Calculated properties

[scalar-relativistic r²SCAN] single gas-phase pair of neutral O and Ti atoms, lowest electronic state found, head-on collision, vs. center-of-mass energy (remark: not checked against measurements; r2SCAN's free Ti atom has a configuration that isn't the lowest in CCSD(T)): r_min at 1 eV = 1.192 Å, r_min at 3 eV = 1.158 Å, r_min at 10 eV = 1.068 Å, r_min at 30 eV = 0.923 Å, r_min at 100 eV = 0.731 Å
[rev-vdW-DF2] clean GaN(0001)-2×2 with Ga adatoms, band of the symmetric stretch of H bonded to two Ga (mixed with the antisymmetric stretch of H bonded to two Ga; one mode per cell) at the reacting site after the step H2(g) → H* + H* (at an adatom and the nearest rest atom (bare Ga and bare Ga)), computational cell 1.0 nm² in area (remark: not checked against measurements; the product may have lower forms): IR intensity per cell with the field normal to the surface = 1.1 km/mol
[r2SCAN] substitutional nitrogen impurity (N_O) in amorphous Ga2O3, at the oxygen site whose three bonds to gallium measured 1.81, 1.89 and 1.90 Å before defect formation (remark: a learned potential made the glass; not checked against measurements, and a related check on crystals missed; one site in one model): reaction energy for filling the oxygen vacancy with ½N2 (charge state 0 → -1, Fermi level at the CBM, negative if favorable) = -0.11 eV, reaction energy for filling the oxygen vacancy with ½N2 (charge state +2 → -1, Fermi level at the CBM, negative if favorable) = -2.62 eV
[transition-state theory on r²SCAN-D4//ωB97M-V] gas-phase reaction AlMe2(NEtMe) → AlMe2(NHMe) + C2H4 (remark: not checked against measurements): lg(k∞/s⁻¹) at T = 200 °C = -18.1, lg(k∞/s⁻¹) at T = 300 °C = -12.5, lg(k∞/s⁻¹) at T = 400 °C = -8.6
[PBEsol] polar orthorhombic (Pca21) HfO2 with Mg on 6.25% of the cation sites and compensating vacancies on 3.12% of the O sites, (001) film at +2% biaxial strain, one quasi-random Hf30Mg2O62 cell, single domain, axis 1 the long one and 3 along the polarization as counted from fluorite (remark: not checked against measurements): elastic constant C44 = 72 GPa, elastic constant C55 = 64 GPa, elastic constant C66 = 89 GPa
[scalar-relativistic r²SCAN] single gas-phase pair of neutral He and Pb atoms, lowest-energy state found, separate α and β spatial orbitals: expectation value of S² at a separation of 0.1 Å = 2.01, expectation value of S² at a separation of 0.125 Å = 2.01, expectation value of S² at a separation of 0.15 Å = 2.01, expectation value of S² at a separation of 0.2 Å = 2.01, expectation value of S² at a separation of 0.25 Å = 2.01, expectation value of S² at a separation of 0.3 Å = 2.01
[r²SCAN+rVV10//rev-vdW-DF2] CH3C(O)NCH2 adsorbed on Ru(0001) (remark: the same calculation in rev-vdW-DF2 missed its lab check): E_ads (negative if bound) = -3.27 eV, E_f (vs. CH4(g), NH3(g), H2O(g), H2(g)) = 2.31 eV
[rev-vdW-DF2//r²SCAN+rVV10] rearranged NH2/NH-terminated amorphous Si3N4 after adsorption of 1.7 HF/nm², periodic surface cell, 1.16 nm² in area (remark: a rebuilt layer, which a real surface needn't reach; one patch of a glass that a learned potential made): ΔV_vac relative to the unmodified surface, referenced to the bulk-like potential in the slab interior = -0.08 eV
[ωB97M-V//ωB97X-D3(BJ)] gas-phase ion-pair formation e⁻ + Ru(EtCp)(CO) → Ru(EtCp)⁻ + CO⁺ + e⁻ (remark: not checked against measurements; a ground state's spin is unsure): thermochemical onset at 0 K = 16.05 eV
[rev-vdW-DF2] atomic O adsorbed on Rh(111) precovered with 4.0 C per nm², 1.01 nm² cell (remark: this method missed its lab check on clean surfaces): E_f (vs. H2O(g), H2(g)) = 0.53 eV, ΔΔE_ads vs. clean surface (positive = weaker binding) = 0.32 eV
[PBEsol ΔSCF on r²SCAN+rVV10 geometries] bare CoSi2(111), ending in a Si-Co-Si trilayer, C atom (bonded to 3 H and N; one of 4 alike) of intact adsorbed Hf(NEtMe)4, coverage 0.91 per nm² (remark: its lab check passed, but had no case like this): BE(C 1s) relative to the Fermi edge with single-line experimental calibration = 285.37 eV
[HSE06] wurtzite Al0.67Sc0.33N co-doped with Be on 4.17% of cation sites and O on 4.17% of anion sites, 0 GPa, Al30Sc16Be2N46O2 quasirandom supercell, single configuration (remark: this method missed its lab check): computed bandgap (counting any defect levels) = 4.57 eV